{"formula": "Cr2 Ni1 S4", "sg": "C2/m, monoclinic", "xc": "r2SCAN", "volume [Å³ per atom]": 16}
{"formula": "Na3BaSr2As2P", "sg": "Amm2", "xc": "r2SCAN+rVV10", "field gradient Vzz (P) [×10²¹ V/m²]": -1.12, "field gradient's asymmetry (P)": 0.38}
{"formula": "Ag2 Ca1 S4 Sb1", "sg": "I-4m2, tetragonal", "xc": "r2SCAN", "interband ε2 (0.5 eV)": 14, "interband ε2 (0.75 eV)": 4.0, "interband ε2 (1 eV)": 7.0, "interband ε2 (1.25 eV)": 13, "interband ε2 (1.5 eV)": 7.6, "interband ε2 (2 eV)": 4.6}
{"formula": "F1 O1 Rh1", "sg": "Pmmn, orthorhombic", "xc": "r2SCAN+rVV10", "hole density of states mass [m_e]": 1.1, "effective density of valence states at 300 K [per cm³]": 2.9e+19, "distance to the next valence band [eV]": 0.78}
{"formula": "Pd6 Pt1 Zn1", "sg": "P4/mmm, tetragonal", "xc": "r2SCAN", "nearest neighbours (Pd–Pd) [Å]": 2.72, "nearest neighbours (Pd–Zn) [Å]": 2.74, "nearest neighbours (Pd–Pt) [Å]": 2.75}
{"formula": "Hf1 N2 Sc1", "sg": "P63/mmc, hexagonal", "xc": "r2SCAN", "states at the Fermi level per eV per atom of its element (Sc 3d)": 0.56, "states at the Fermi level per eV per atom of its element (Hf 5d)": 0.28, "states at the Fermi level per eV per atom of its element (N 2p)": 0.081}
{"formula": "Bi2 Sc6 W1", "sg": "P-62m, hexagonal", "xc": "r2SCAN", "states at the Fermi level per eV per atom of its element (Sc 3d)": 0.44, "states at the Fermi level per eV per atom of its element (W 5d)": 0.059, "states at the Fermi level per eV per atom of its element (Bi 6s)": 0.004, "states at the Fermi level per eV per atom of its element (Bi 6p)": 0.043}
{"formula": "C1 S2 Sc4 Se1", "sg": "P2/m, monoclinic", "xc": "r2SCAN", "mean Bader charge (Sc) [e]": 1.68, "mean Bader charge (C) [e]": -2.28, "mean Bader charge (Se) [e]": -1.43, "mean Bader charge (S) [e]": -1.51}